Calculated properties

crystal	space group	method	calculated minimum direct energy gap [eV]
trigonal TiSb2O6F2	P-3	HISS	5.570